Computed values

HSE06 run on La2AlGaO6 [R-3] finished: volumetric mass density = 6.925 g/cc, average nearest-neighbour interatomic distance = 2.018 Å, lattice parameter a = 5.442 Å, c lattice constant = 13.20 Å, average distance from Al to its 6 nearest neighbors = 1.904 Å, average distance from Ga to its 6 nearest neighbors = 1.972 Å
r2SCAN run on VSi3C4 [#8] finished: volumetric mass density = 3.542 g/cc, average nearest-neighbour interatomic distance = 1.895 Å, lattice parameter a = 10.42 Å, b-axis lattice constant = 3.093 Å, c lattice constant = 5.408 Å, β (conventional cell) = 99.72 deg
HSE06 run on LiAgAl2Te4 [I-4] finished: volumetric mass density = 4.644 g/cc, average nearest-neighbour interatomic distance = 2.666 Å, lattice parameter a = 6.373 Å, c lattice constant = 11.96 Å, mean distance d_avg of the 4 nearest atoms from the Te site = 2.706 Å
r2SCAN run on MgIn2Te4 [#111] finished: volumetric mass density = 5.027 g/cc, average nearest-neighbour interatomic distance = 2.811 Å, lattice parameter a = 6.285 Å, c lattice constant = 6.391 Å, mean distance d_avg of the 4 nearest atoms from the In site = 2.821 Å [experiment: MgIn2Te4 (β-Cu2HgI4 type, I-42m): density 5.39 g/cm³]
r2SCAN run on Mo2TaVC4 [#166] finished: volumetric mass density = 9.599 g/cc, average nearest-neighbour interatomic distance = 2.159 Å, lattice parameter a = 3.072 Å, c lattice constant = 29.96 Å, mean distance d_avg of the 6 nearest atoms from the Mo site = 2.187 Å
r2SCAN run on HfCuIn [#71] finished: volumetric mass density = 10.80 g/cc, average nearest-neighbour interatomic distance = 2.653 Å, lattice parameter a = 4.390 Å, b-axis lattice constant = 6.165 Å, c lattice constant = 8.109 Å, mean distance d_avg of the 11 nearest atoms from the In site = 2.960 Å
r2SCAN run on AgRh4Ti5 [#123] finished: volumetric mass density = 8.288 g/cc, average nearest-neighbour interatomic distance = 2.688 Å, lattice parameter a = 2.944 Å, c lattice constant = 17.54 Å, mean distance d_avg of the 8 nearest atoms from the Ag site = 2.894 Å
r2SCAN run on ZnIn2GeN4 [#121] finished: volumetric mass density = 6.570 g/cc, average nearest-neighbour interatomic distance = 1.970 Å, lattice parameter a = 4.774 Å, c lattice constant = 9.396 Å, mean distance d_avg of the 4 nearest atoms from the Zn site = 2.087 Å
HSE06 run on Rb3TeF [#221], biaxially strained by +3% in the (001) plane finished: volumetric mass density = 3.735 g/cc, average nearest-neighbour interatomic distance = 3.031 Å, minimum first-shell coordination distance d_min of Te = 3.959 Å, largest Te–ligand distance in the first coordination shell = 4.045 Å, strain perpendicular to the (001) plane = -1.385 %
r2SCAN run on SrPb4S5 [#71] finished: volumetric mass density = 6.651 g/cc, average nearest-neighbour interatomic distance = 2.991 Å, lattice parameter a = 4.237 Å, b-axis lattice constant = 5.987 Å, c lattice constant = 21.20 Å, average distance from S to its 6 nearest neighbors = 2.996 Å
PBEsol run on Cd2STe [P3m1] finished: volumetric mass density = 5.447 g/cc, average nearest-neighbour interatomic distance = 2.600 Å, lattice parameter a = 4.352 Å, c lattice constant = 7.147 Å, mean distance d_avg of the 4 nearest atoms from the Cd site = 2.676 Å
HSE06 run on Cs3AuIBr [#44] finished: volumetric mass density = 4.122 g/cc, average nearest-neighbour interatomic distance = 3.709 Å, average distance from I to its 6 nearest neighbors = 3.845 Å, average distance from Br to its 6 nearest neighbors = 3.725 Å
r2SCAN run on Mo4ZnC2P [#187] finished: volumetric mass density = 8.069 g/cc, average nearest-neighbour interatomic distance = 2.247 Å, lattice parameter a = 3.117 Å, c lattice constant = 12.33 Å, mean distance d_avg of the 3 nearest atoms from the Mo site = 2.132 Å
r2SCAN run on CdBe7S5Se3 [#156] finished: volumetric mass density = 3.569 g/cc, average nearest-neighbour interatomic distance = 2.161 Å, lattice parameter a = 3.590 Å, c lattice constant = 23.87 Å, mean distance d_avg of the 4 nearest atoms from the Be site = 2.183 Å
PBEsol run on YCdInO4 [#160] finished: volumetric mass density = 6.026 g/cc, average nearest-neighbour interatomic distance = 2.181 Å, lattice parameter a = 3.596 Å, c lattice constant = 28.07 Å, mean distance d_avg of the 5 nearest atoms from the Y site = 2.151 Å
r2SCAN run on BeHg3Se2Te2 [#35] finished: volumetric mass density = 7.354 g/cc, average nearest-neighbour interatomic distance = 2.488 Å, lattice parameter a = 8.661 Å, b-axis lattice constant = 8.777 Å, c lattice constant = 6.083 Å, mean distance d_avg of the 4 nearest atoms from the Be site = 2.381 Å